With B2GP-PLYP-D3(BJ)//ωB97X-D3(BJ), we obtain for the gas-phase dissociative ionization e⁻ + BMe2(OtBu) → BMe(OtBu) + CH3⁺ + 2 e⁻ (remark: not checked against measurements) a thermochemical onset at 0 K of 13.92 eV. Calculations on the gas-phase dissociative electron attachment e⁻ + InHEt → InH + C2H5⁻ with CCSD(T)//ωB97X-D3(BJ) (remark: not checked against measurements) yield a thermochemical onset at 0 K of 1.10 eV. Calculations on the electron-induced heterolytic cleavage SiF(OH)2 → Si(OH)2⁺ + F⁻ in the gas phase with B2GP-PLYP-D3(BJ)//ωB97X-D3(BJ) (remark: not checked against measurements) yield a thermochemical onset at 0 K of 10.19 eV. With PBE0-D3(BJ)//ωB97X-D3(BJ), we obtain for the gas-phase dissociative ionization e⁻ + disilazane → NSi2H6 + H⁺ + 2 e⁻ (remark: not checked against measurements) a thermochemical onset at 0 K of 18.15 eV. With PBE0-D3(BJ)//ωB97X-D3(BJ), we obtain for the gas-phase ion-pair formation e⁻ + B(SMe)3 → B(SMe)2⁺ + SMe⁻ + e⁻ (remark: not checked against measurements) a thermochemical onset at 0 K of 8.89 eV. Calculations on the gas-phase dissociative ionization e⁻ + Ru(Me-amd)(CO)2 → Ru(CO)2 + Me-amd⁺ (rearranged) + 2 e⁻ (Me-amd: N,N'-dimethylacetamidinato) with ωB97M-V//ωB97X-D3(BJ) (remark: not checked against measurements) yield a thermochemical onset at 0 K of 12.19 eV. With r2SCAN-D4//ωB97X-D3(BJ), we obtain for the gas-phase DI process e⁻ + TiCl4(CO) → 2e⁻ + TiCl4⁺ + CO (remark: not checked against measurements) a thermochemical onset at 0 K of 11.14 eV. Calculations on the gas-phase DI channel e⁻ + ReO2Cl2 → 2e⁻ + ReO2Cl⁺ + Cl with ωB97M-V//ωB97X-D3(BJ) (remark: not checked against measurements) yield a thermochemical onset at 0 K of 13.07 eV.